Simulation summary

compound & symmetry & case & method & remark & result \\
\hline
MnFePtNi3 & P4mm & (110) surface, 3.7 Å film & PBEsol & - & avg. NN distance r$_{NN}$ 2.412 Å; distance between the top and bottom atomic planes of the slab 2.043 Å; shortest interatomic distance d$_{min}$ 2.367 Å \\
Rh$_{3}$Pt$_{7}$ (100) & C2/m & 20.6 Å film & r²SCAN & - & avg. NN distance r$_{NN}$ 2.698 Å; distance between the top and bottom atomic planes of the slab 19.03 Å; shortest interatomic distance d$_{min}$ 2.633 Å \\
InPbClI$_{2}$ & Cmcm & 2D form, 2 layers & r2SCAN+rVV10 & - & avg. NN distance r$_{NN}$ 3.056 Å; vertical distance between the top and bottom atoms 13.51 Å; avg. interlayer spacing 7.448 Å \\
ScPt$_{2}$Zn (110) & P4/mmm & 7.0 Å film & r²SCAN & - & avg. NN distance r$_{NN}$ 2.681 Å; distance between the top and bottom atomic planes of the slab 4.806 Å; shortest interatomic distance d$_{min}$ 2.600 Å \\
CaAuInGa & Cmc21 & (110) surface, 12.5 Å film & r²SCAN & - & avg. NN distance r$_{NN}$ 2.784 Å; distance between the top and bottom atomic planes of the slab 11.56 Å; shortest interatomic distance d$_{min}$ 2.634 Å \\
Pd2PtSn2 & Cmc21 & (100) surface, 6.5 Å film & r²SCAN & - & avg. NN distance r$_{NN}$ 2.645 Å; distance between the top and bottom atomic planes of the slab 4.876 Å; shortest interatomic distance d$_{min}$ 2.601 Å \\
α-CTa$_{2}$ (11$\bar{2}$0) & - & 7.7 Å film & r²SCAN & - & avg. NN distance r$_{NN}$ 2.125 Å; distance between the top and bottom atomic planes of the slab 6.093 Å; shortest interatomic distance d$_{min}$ 2.097 Å \\
Mn$_{8}$Si (110) & I4/mmm & 20.8 Å film & PBEsol & doubtful & avg. NN distance r$_{NN}$ 2.385 Å; distance between the top and bottom atomic planes of the slab 19.43 Å; shortest interatomic distance d$_{min}$ 2.345 Å \\
In$_{2}$GaAlTe$_{4}$ (100) & C2 & 7.0 Å film & r²SCAN & - & avg. NN distance r$_{NN}$ 2.676 Å; distance between the top and bottom atomic planes of the slab 7.336 Å; shortest interatomic distance d$_{min}$ 2.507 Å \\
HfRhCoGa (110) & F$\bar{4}$3m & 8.6 Å film & PBEsol & - & avg. NN distance r$_{NN}$ 2.542 Å; distance between the top and bottom atomic planes of the slab 6.710 Å; shortest interatomic distance d$_{min}$ 2.460 Å \\
MgYTl & - & (10-10) film, about 13 Å thick, with Au for the outermost Tl & PBEsol & - & avg. NN distance r$_{NN}$ 2.864 Å; vertical distance between the top and bottom atoms 11.35 Å; nearest-neighbor distance between a substituted site and the rest of the film 2.643 Å \\
Ni$_{3}$Si$_{4}$ (010) & C2/m & 5.4 Å film & r²SCAN & - & avg. NN distance r$_{NN}$ 2.282 Å; distance between the top and bottom atomic planes of the slab 3.652 Å; shortest interatomic distance d$_{min}$ 2.243 Å \\